DFT results

crystal  space group  case  method  result
AgAlTe₂  I4̄2d  -  PET-MAD-S 1.6+D3(BJ) (machine-learned potential)  ΔE_f -0.41 eV/atom
(101̄0) Hf₂Mn₃Ga surface  P6₃/mmc  thickness t = 8.5 Å  DFT-r2SCAN  theoretical E_g 0.00 eV
MnIr₈  I4/mmm  Ni_Ir (next to 10 Ir and 2 Mn), on 1 of 24 sublattice sites  DFT-r2SCAN  substitution energy E_sub 0.27 eV
(110) MoFe₄ surface  I4/m  thickness t = 9.0 Å  DFT-PBEsol  mean NN distance 2.427 angstrom; vertical distance between the film's topmost and bottommost nuclei 8.016 angstrom; shortest interatomic distance 2.398 angstrom